Computed values

[DFT (r2SCAN)] Zn₄P₆N₁₂Te (space group No. 217), calculated at 300 K: lattice thermal conductivity in 100 nm grains = 6.4 W/(m K)
[r2SCAN + spin-orbit coupling] YCo2NiB (space group P4/mmm): orbital moments (spins along [1 −1 0], Co) = 0.045 μB
[r2SCAN+U+rVV10] Tl₂CrSnBr₆ (space group No. 2): net magnetic moment = 0.00 μB/atom
[DFT (r2SCAN)] Hf₃AuGa₃ (space group No. 12), 197Au Mössbauer effect: quadrupole splitting (Au) = 2.02 mm/s, field gradient Vzz (Au) = 18.6 ×10²¹ V/m², field gradient's asymmetry (Au) = 0.41